Crystal & Case & Method & Remark & Result \\
\hline
substitutional S impurity at a lattice site 4.5 Å beneath the (111) surface of Pd & - & rev-vdW-DF2 & this method missed its lab check on pure metals & incorporation energy of S in place of Pd (vs. gaseous H2S less H2 for S, crystalline Pd for the removed atom) -0.07 eV \\
substitutional W impurity at a lattice site 0.7 Å beneath the (10-10) surface of Ru & - & r2SCAN+rVV10 on rescaled rev-vdW-DF2 geometries & the same calculation in rev-vdW-DF2 missed its lab check on pure metals & substitution energy E_sub (W on the Ru site, elemental solid reference states) -0.44 eV; energy change on moving the impurity to this site from an equivalent site 4.6 Å below the surface -0.24 eV \\
Ni-terminated δ-Ni2Si(100) with In substituted for one Ni atom 3.8 Å below the surface & lattice parameters b < a < c, In moves off the lattice site on relaxation & RPBE on rescaled rev-vdW-DF2 geometries & the same calculation in rev-vdW-DF2 missed its lab check on pure metals; the clean slab may be magnetic; a host atom moved far off its site & incorporation energy of In in place of Ni (In supplied by gaseous InH3 minus 3/2 H2, removed atom added to the ferromagnetic Ni crystal) 0.91 eV \\
Ge in place of one Pt atom 1.0 Å below the Si-terminated PtSi(011) surface & axes b < a < c, Ge relaxes off the site & RPBE on rescaled rev-vdW-DF2 geometries & the same calculation in rev-vdW-DF2 missed its lab check on pure metals & substitution energy E_sub (Ge on the Pt site, elemental solid reference states) 1.78 eV; energy change on moving the impurity to this site from an equivalent site 4.0 Å below the surface -1.33 eV \\
C in place of one Mo atom in the top plane of the Mo(110) surface & C relaxes off the site & BEEF-vdW on rescaled rev-vdW-DF2 geometries & the same calculation in rev-vdW-DF2 missed its lab check on pure metals & ΔE for host + CH4(g) → host with C in place of one Mo + 2 H2(g) + Mo(s) 2.30 eV; energy change on moving the impurity to this site from an equivalent site 4.4 Å below the surface -1.54 eV \\
substitutional Ti impurity at a lattice site 1.5 Å beneath the (100) surface of W & - & RPBE on rescaled rev-vdW-DF2 geometries & the same calculation in rev-vdW-DF2 missed its lab check on pure metals & substitution energy E_sub (Ti on the W site, elemental solid reference states) -0.41 eV; energy change on moving the impurity to this site from an equivalent site 4.6 Å below the surface 0.00 eV \\
Ag_Ni in NiSi2(111) (Si-terminated, site depth 3.8 Å) & - & r2SCAN+rVV10 on rescaled rev-vdW-DF2 geometries & the same calculation in rev-vdW-DF2 missed its lab check on pure metals; metastable, as a structure with a displaced host atom lies lower & substitution energy ΔE_sub (Ag source: solid Ag, Ni sink: bulk ferromagnetic Ni) 3.87 eV \\
substitutional In at the Ru site 4.2 Å below the Ru/Si-terminated (110) surface of CsCl-type RuSi & - & RPBE on rescaled rev-vdW-DF2 geometries & the same calculation in rev-vdW-DF2 missed its lab check on pure metals & energy change on replacing one ruthenium atom with indium drawn from gaseous InH3 less 3/2 H2, the removed atom going to solid ruthenium 2.71 eV \\